Calculated properties

| Formula | Symmetry | Case | Theory | Result |
|---|---|---|---|---|
| NdYB$_2$N$_4$ | R32 | - | HSE06 | bulk modulus calculated with the HSE06 hybrid functional 164 GPa; G$_{HSE06}$ 78 GPa; E (HSE06) 202 GPa |
| Lu$_3$ZnPO$_3$F$_2$ | R$\bar{3}$m | - | r²SCAN | net magnetic moment μ 0.00 μ_B/atom |
| Zn$_3$TeSe$_2$ | Cc | - | r²SCAN+rVV10 | bulk modulus B 62 GPa |
| ordered BSe$_{0.5}$S$_{0.5}$ | P2$_1$/m | - | HSE06 | computed band gap 3.42 eV |
| BiRhWO6 | P3 | - | r²SCAN | D$_{calc}$ 8.36 g/cm3; E$_{coh}$ 5.27 eV per atom |
| ThSe | I4$_1$md | (001) slab | r²SCAN+rVV10 | surface energy 1.05 J m-2 |
| CsLi$_2$Bi | P6$_3$/mmc | - | r²SCAN+rVV10 | D$_{calc}$ 4.41 g/cm3; ΔE vs. competing phases 8 meV/atom; E$_{coh}$ 2.25 eV per atom |
| Pd$_{33}$Se$_4$ | Amm2 | - | r²SCAN+rVV10 | D$_{calc}$ 10.70 g/cm3; ΔE vs. competing phases 32 meV/atom; E$_{coh}$ 4.32 eV per atom; density of states at the Fermi level 1.16 per eV per atom |